Simulation summary

With r2SCAN50, we obtain for Nb substituting for V (site 2 of 2) in SrTa2V2O11 in Cm (1 in 4) a computed largest gap near E$_{F}$ of 7.683 eV and a computed highest occupied to lowest unoccupied eigenvalue gap of 7.683 eV. Calculations on the (100) face of CoGeZr in No. 62 (d$_{slab}$ = 13.0 Å) with r2SCAN meta-GGA yield a density of states N(E) averaged over approximately E$_{F}$ ± 0.2 eV of 0.681 states/eV per atom. With r2SCAN meta-GGA, we obtain for a neutral Li interstitial in Cr2MnZnF8 in C2/m (24-atom cell) (remark: not the ground state) a net spin magnetisation per cell of 25 Bohr magnetons and a highest spin magnetic moment among all atomic sites of 4.382 Bohr magnetons. Calculations on the (100) face of In$_{2}$PSb in No. 5 (d$_{slab}$ = 10.9 Å) with HSE06 hybrid DFT yield a surface energy per unit area of 0.52 J/m². Calculations on CuGaHg$_{2}$S$_{3}$Te in No. 8 with r2SCAN meta-GGA yield an average distance from S to its 4 nearest neighbors of 2.461 Å and an average distance from Te to its 4 nearest neighbors of 2.685 Å. With vdW-DF2, we obtain for $\mathrm{Cd_{Cu}}$ in CuF$_{3}$ in No. 167 (substitution level 1/8) a ΔE$_{sub}$ of -0.89 eV. With MS-B86bl, we obtain for neutral $\mathrm{Pd_{Ag}}$ in AgPdZr$_{4}$ in No. 123 (pure-element reservoirs, 24-atom supercell) (remark: doubtful: it includes the strain energy of another functional's geometry) a defect formation energy of -0.95 eV. Calculations on a neutral Ti vacancy (site 3 of 4) in Ti6InBi in Amm2 (32-atom cell, from the pure elements) with HSE06 hybrid DFT (remark: doubtful: it includes the strain energy of another functional's geometry) yield a defect formation energy of 1.24 eV. With r2SCAN meta-GGA, we obtain for $\mathrm{Zr_{Ti}}$ (site 4 of 4) in Hf$_{2}$N$_{7}$NbTi$_{4}$ in No. 107 (Zr doping level: 12.5%) a density of states N(E) averaged over approximately E$_{F}$ ± 0.4 eV of 0.388 states/eV per atom. Calculations on $\mathrm{Rb_{Cs}}$ (5-fold site) in Cs$_{3}$MnO$_{3}$ in No. 1 (substitution level 1/12) with DFT (PBEsol) (remark: doubtful: it includes the strain energy of another functional's geometry) yield a ΔE$_{sub}$ of 0.02 eV. Calculations on BrClO$_{2}$Tl$_{2}$ in No. 25 with SevenNet-0+D3(BJ) (machine-learned potential) yield a formation energy of -0.77 eV per atom. Calculations on the (110) face of CHfNTi in No. 123 (d$_{slab}$ = 11.0 Å) with r2SCAN meta-GGA yield an E$_{vac}$ − E$_{F}$ of 2.94 eV. Calculations on the (0001) surface of Nb3W in R-3m (5.6 Å film) with DFT (PBEsol) yield an E$_{vac}$ − E$_{F}$ of 3.72 eV. With DD-RSH-CAM, we obtain for Fe substituting for Al in 2H-CuAlO2 in P63/mmc (1 in 8) a computed highest occupied to lowest unoccupied eigenvalue gap of 4.240 eV, a net spin magnetisation per cell of 4.998 Bohr magnetons and a highest spin magnetic moment among all atomic sites of 4.402 Bohr magnetons. Calculations on AgPt$_{4}$ in No. 12 with WC yield an atomic volume of 15.4 Å3/atom. Calculations on $\mathrm{Ta_{Al}}$ in AlCuPt$_{2}$ in No. 123 (substitution level 1/8) with MACE-MPA-0 (machine-learned potential) yield a ΔE$_{sub}$ of 0.81 eV. With PET-MAD-S 1.6 (machine-learned potential), we obtain for the (11$\bar{2}$0) face of EuGe2-type BaSi$_{2}$ (d$_{slab}$ = 10.1 Å) a surface energy per unit area of 0.47 J/m². Calculations on GaGeTe in C2/m with rev-vdW-DF2 yield an atomic volume of 28.2 Å3/atom. Calculations on the (110) face of Hf$_{2}$Ir$_{3}$Mg in No. 123 (d$_{slab}$ = 6.7 Å) with DFT (PBEsol) yield an E$_{vac}$ − E$_{F}$ of 4.48 eV. Calculations on neutral $\mathrm{V_{Ni}}$ (site 5 of 6) in Ge$_{3}$Ni$_{6}$Pt$_{2}$Si$_{5}$ in No. 6 (32-atom supercell) with HSE06 hybrid DFT yield a density of states N(E) averaged over approximately E$_{F}$ ± 0.4 eV of 0.238 states/eV per atom. With DFT (PBEsol), we obtain for $\mathrm{Sn_{Zn}}$ in Mg$_{4}$NiZn in No. 69 (substitution level 1/4) a density of states N(E) averaged over approximately E$_{F}$ ± 0.4 eV of 0.398 states/eV per atom. Calculations on Ca$_{4}$LaSe$_{5}$ in No. 139 with DFT (PBEsol) yield a density of states N(E) averaged over approximately E$_{F}$ ± 0.4 eV of 0.193 states/eV per atom. Calculations on Al$_{3}$Cu$_{3}$Ir$_{2}$ in No. 156 with DFT (PBEsol) yield an atomic volume of 14.2 Å3/atom. With HSE06 hybrid DFT, we obtain for $\mathrm{Ru_{V}}$ in AlO$_{4}$V in No. 216 (substitution level 1/4) (remark: doubtful) a computed largest gap near E$_{F}$ of 2.044 eV. Calculations on the (010) surface of MgCdSSe in Pm (6.2 Å film) with r2SCAN meta-GGA yield a surface energy per unit area of 0.53 J/m². Calculations on kesterite AgCuS$_{4}$SnZn with MACE-MPA-0 (machine-learned potential) yield a G$_{H}$ of 19.87 GPa, an E$_{VRH}$ of 53.62 GPa, a mixing enthalpy with respect to I$\bar{4}$2m Cu$_{2}$ZnSnS$_{4}$ and I$\bar{4}$2m Ag$_{2}$ZnSnS$_{4}$ of 5.132 meV/atom, a polycrystalline Poisson's ratio ν (Hill average) of 0.349, a longitudinal sound speed in the polycrystalline material of 4.332 km/s and a transverse wave speed c$_{T}$ in a polycrystalline solid of 2.084 km/s. Calculations on $\mathrm{Al_{Ga}}$ (site 2 of 4) in Ga$_{4}$In$_{4}$SeTe$_{7}$ in No. 6 (substitution level 1/8) with r2SCAN+D3(BJ) yield a ΔE$_{sub}$ of -0.08 eV. Calculations on CdNi$_{3}$O$_{7}$ in No. 148 with PET-OMAD-S (machine-learned potential) yield a C$_{44}$ of 8.33 GPa, a frequency of the highest optical mode at Γ in the computed cell of 678.2 cm⁻¹ and a polycrystalline Poisson's ratio ν (Hill average) of 0.360. Calculations on the (110) face of Ni$_{4}$Si in No. 87 (d$_{slab}$ = 7.7 Å) with HSE06 hybrid DFT yield a density of states N(E) averaged over approximately E$_{F}$ ± 0.2 eV of 0.471 states/eV per atom. With r2SCAN meta-GGA, we obtain for a neutral As vacancy (site 1 of 4) in In2Al3PAs4 in Imm2 (30-atom cell) a mean radial shift ⟨Δr⟩ of the defect's first neighbours (negative if inward) of -0.145 Å and a largest displacement magnitude among host-lattice atoms of 0.794 Å. Calculations on Al$_{4}$La$_{3}$Sn$_{2}$ in No. 12 with DFT (PBEsol) yield a computed energy band gap of 0.00 eV. Calculations on RhRuSi$_{2}$Sr$_{2}$ in No. 115 with HSE06 hybrid DFT yield a density of states N(E) averaged over approximately E$_{F}$ ± 0.4 eV of 0.427 states/eV per atom.